First-principles data

Q: What does RPBE give for diffusion of the interstitial O along the coincidence interface of Si-terminated CoSi2(111) with Si-terminated 3C-SiC(111) (near-coincidence 9:13 cell, rotated through 13.9°, SiC layer under 1.5% and 1.5% in-plane strain) (remark: the same calculation in r2SCAN missed its lab check; an idealized interface; some host atoms leave their sites in the lowest form)?
A: The defect formation energy at the boundary minus that of the same defect in bulk CoSi2 is -1.96 eV.

Q: What does RPBE give for diffusion of the pair of substitutional B and a vacancy on Si sites along the Σ11 (113)[1-10] symmetric tilt grain boundary in fluorite CoSi2 (remark: not checked against measurements)?
A: The defect formation energy at the boundary minus that of the same defect in bulk CoSi2 is -1.90 eV.